r²SCAN gives As₂P₃SbY₆ (C2/m, #12) a G-modulus of 55.9 GPa, a Young's modulus E of 137 GPa, a Poisson coefficient of 0.22, a calculated density of 5.05 g/cm3, a hydrostatic bulk modulus of 81.6 GPa and an A^U of 0.47.
r²SCAN predicts that Zr5Sn3N (P63/mcm) has a G-modulus of 75.0 GPa, a Young's modulus E of 188 GPa, a Poisson coefficient of 0.25, a calculated density of 7.67 g/cm3, a hydrostatic bulk modulus of 127 GPa and an A^U of 0.04.
r²SCAN gives Al₃CuPt₄ (I4/mmm, #139) a G-modulus of 88.3 GPa, a Young's modulus E of 232 GPa, a Poisson coefficient of 0.32, a calculated density of 13.7 g/cm3, a hydrostatic bulk modulus of 210 GPa and an A^U of 0.39.
r²SCAN predicts that Ag₂HoIn (Fm3̄m, #225) has a G-modulus of 28.1 GPa, a Young's modulus E of 76.3 GPa, a Poisson coefficient of 0.36, a calculated density of 9.97 g/cm3, a hydrostatic bulk modulus of 88.8 GPa and an A^U of 2.8.
r²SCAN predicts that AlHfIrNi (F4̄3m, #216) has a G-modulus of 72.4 GPa, a Young's modulus E of 194 GPa, a Poisson coefficient of 0.34, a calculated density of 12.7 g/cm3, a hydrostatic bulk modulus of 202 GPa and an A^U of 1.0.
r²SCAN gives AuBaGeSi₂Sr (Fmmm, #69) a G-modulus of 44.2 GPa, a Young's modulus E of 107 GPa, a Poisson coefficient of 0.21, a calculated density of 5.98 g/cm3, a hydrostatic bulk modulus of 61.1 GPa and an A^U of 0.46.
r²SCAN gives Bi₂SiTi₆ (P6̄2m, #189) a G-modulus of 53.5 GPa, a Young's modulus E of 138 GPa, a Poisson coefficient of 0.29, a calculated density of 7.26 g/cm3, a hydrostatic bulk modulus of 107 GPa and an A^U of 0.11.
r²SCAN predicts that Ba₂CuPt₃Si₄ (P4̄m2, #115) has a G-modulus of 35.4 GPa, a Young's modulus E of 92.8 GPa, a Poisson coefficient of 0.31, a calculated density of 8.80 g/cm3, a hydrostatic bulk modulus of 73.9 GPa and an A^U of 1.7.
r²SCAN gives K₂O₄SiZn (Pca2₁, #29) a G-modulus of 31.7 GPa, a Young's modulus E of 82.5 GPa, a Poisson coefficient of 0.30, a calculated density of 3.41 g/cm3, a hydrostatic bulk modulus of 68.9 GPa and an A^U of 1.1.
r²SCAN predicts that BaIr₄Se₈ (C2/m, #12) has a G-modulus of 50.0 GPa, a Young's modulus E of 128 GPa, a Poisson coefficient of 0.28, a calculated density of 9.16 g/cm3, a hydrostatic bulk modulus of 97.3 GPa and an A^U of 0.33.
r²SCAN gives AuBa₃Zn (P2₁/m, #11) a G-modulus of 7.5 GPa, a Young's modulus E of 19.3 GPa, a Poisson coefficient of 0.29, a calculated density of 5.30 g/cm3, a hydrostatic bulk modulus of 14.9 GPa and an A^U of 1.3.
r²SCAN predicts that Ga₆InMg₅ (Immm, #71) has a G-modulus of 20.5 GPa, a Young's modulus E of 54.6 GPa, a Poisson coefficient of 0.33, a calculated density of 4.77 g/cm3, a hydrostatic bulk modulus of 53.8 GPa and an A^U of 0.36.
r²SCAN gives NiPt₂Y (P4/mmm, #123) a G-modulus of 75.0 GPa, a Young's modulus E of 196 GPa, a Poisson coefficient of 0.30, a calculated density of 13.7 g/cm3, a hydrostatic bulk modulus of 166 GPa and an A^U of 0.20.
r²SCAN gives Ag₅Al₅Ca₂ (Pmmm, #47) a G-modulus of 47.9 GPa, a Young's modulus E of 120 GPa, a Poisson coefficient of 0.25, a calculated density of 5.39 g/cm3, a hydrostatic bulk modulus of 79.9 GPa and an A^U of 0.09.
r²SCAN predicts that half-Heusler MgPtSb has a G-modulus of 38.2 GPa, a Young's modulus E of 102 GPa, a Poisson coefficient of 0.34, a calculated density of 9.09 g/cm3, a hydrostatic bulk modulus of 105 GPa and an A^U of 0.06.
r²SCAN predicts that AlBaGa₂Zn (I4̄m2, #119) has a G-modulus of 39.3 GPa, a Young's modulus E of 95.5 GPa, a Poisson coefficient of 0.21, a calculated density of 5.54 g/cm3, a hydrostatic bulk modulus of 55.7 GPa and an A^U of 0.51.
r²SCAN predicts that AlS₅Sr₂Y (Cmc2₁, #36) has a G-modulus of 26.9 GPa, a Young's modulus E of 68.2 GPa, a Poisson coefficient of 0.27, a calculated density of 3.47 g/cm3, a hydrostatic bulk modulus of 47.8 GPa and an A^U of 1.0.
r²SCAN gives B₂Rh₃Y (P6/mmm, #191) a G-modulus of 113 GPa, a Young's modulus E of 291 GPa, a Poisson coefficient of 0.28, a calculated density of 8.87 g/cm3, a hydrostatic bulk modulus of 225 GPa and an A^U of 0.27.
r²SCAN gives InLa₂Zn₂ (P4/mbm, #127) a G-modulus of 25.4 GPa, a Young's modulus E of 65.7 GPa, a Poisson coefficient of 0.29, a calculated density of 6.78 g/cm3, a hydrostatic bulk modulus of 51.8 GPa and an A^U of 0.58.
r²SCAN+rVV10 gives As₂Te₄Zr₅ (R3̄m, #166) a G-modulus of 33.5 GPa, a Young's modulus E of 84.7 GPa, a Poisson coefficient of 0.26, a calculated density of 6.91 g/cm3, a hydrostatic bulk modulus of 58.5 GPa and an A^U of 0.43.
r²SCAN predicts that Sc4CS2 (Cmmm) has a G-modulus of 65.4 GPa, a Young's modulus E of 158 GPa, a Poisson coefficient of 0.21, a calculated density of 3.30 g/cm3, a hydrostatic bulk modulus of 91.0 GPa and an A^U of 0.32.
r²SCAN predicts that Ca₂IrSi₂ (C2/m, #12) has a G-modulus of 52.3 GPa, a Young's modulus E of 127 GPa, a Poisson coefficient of 0.21, a calculated density of 5.33 g/cm3, a hydrostatic bulk modulus of 69.3 GPa and an A^U of 0.66.
r²SCAN predicts that LaPdZn (P6̄2m, #189) has a G-modulus of 25.6 GPa, a Young's modulus E of 69.3 GPa, a Poisson coefficient of 0.35, a calculated density of 7.89 g/cm3, a hydrostatic bulk modulus of 77.7 GPa and an A^U of 0.26.
r²SCAN gives Sr2InGeS5 (Cmc21) a G-modulus of 24.7 GPa, a Young's modulus E of 63.2 GPa, a Poisson coefficient of 0.28, a calculated density of 4.07 g/cm3, a hydrostatic bulk modulus of 45.9 GPa and an A^U of 1.1.